Computed values

Calculations on a (1-11) slab of Zr6RuO (space group P-1) with DFT-r2SCAN yield a surface energy of 1.76 J/m^2.
With DFT-r2SCAN, we obtain for a (001) slab of HfAg (space group P4/nmm) an E_ads(H) from r2SCAN of -0.22 eV.
Calculations on NaInW2O8 (space group P2/c) with DFT-r2SCAN yield a density ρ of 7.10 g/cm³, an energy relative to competing phases of -31 meV per atom and an E_coh of 5.78 eV atom⁻¹. Measurements on it find a density of 7.14 g/cm³ (X-ray density, X-ray diffraction).
With DFT-r2SCAN, we obtain for YZrGa3 (space group Cmcm) a net spin moment of 0.00 μ_B/atom.
With DFT-HSE06, we obtain for Cu4ZrS4 (space group I-42m) an E_form of the lowest-energy stoichiometric antisite pair of 1.75 eV.
With DFT-r2SCAN, we obtain for MnPtSb6 (space group C2/m) a density ρ of 7.64 g/cm³, an energy relative to competing phases of 47 meV per atom, an E_coh of 3.23 eV atom⁻¹ and a D(E_F) of 0.40 per eV per atom.
Calculations on ordered Mg0.5Hg0.5SnP2 (space group I-4) with DFT-r2SCAN yield a net spin moment of 0.00 μ_B/atom.
Calculations on a (111) slab of Rh3BiH (space group Pm-3m) with DFT-r2SCAN yield an E_vac − E_F of 4.59 eV.